DFT results

| Formula | Case | Functional | Remark | Mean bond length in cation layer 7 (counted from the polarization's positive face) [Å] | Mean bond length in cation layer 8 (counted from the polarization's positive face) [Å] | Mean bond length in cation layer 9 (counted from the polarization's positive face) [Å] | Mean bond length in cation layer 10 (counted from the polarization's positive face) [Å] | Mean bond length in cation layer 11 (counted from the polarization's positive face) [Å] | Mean bond length in cation layer 12 (counted from the polarization's positive face) [Å] |
|---|---|---|---|---|---|---|---|---|---|
| free-standing Hf$_{0.5}$Zr$_{0.5}$O$_2$ slab (parent phase: polar orthorhombic Pca21, orientation: (011), cation layers: 12) | polar c axis, layer-by-layer Hf/Zr ordering, OH⁻ and H⁺ adsorbed on the positive and negative faces respectively, each at 1 per 37 Å² | r2SCAN+rVV10 | not checked against measurements | 2.140 | 2.140 | 2.139 | 2.137 | 2.146 | 2.087 |
| free-standing HfO$_2$ slab (parent phase: polar orthorhombic Pca21, orientation: (001), cation layers: 12) | polarization along c, 1 OH⁻ adsorbed on the positive surface and 1 H⁺ on the negative surface per 26 Å² cell | r2SCAN+rVV10 | not checked against measurements | 2.131 | 2.131 | 2.131 | 2.131 | 2.131 | 2.095 |